Computed values

When the (100) facet of Zn5Rb2As4 (Cmcm, #63) is calculated with DFT (r2SCAN) (remark: on (100), next to As and Zn), the adsorption energy ΔE_ads of H2 dissociated into neighboring fragments, calculated with r2SCAN is 0.18 eV.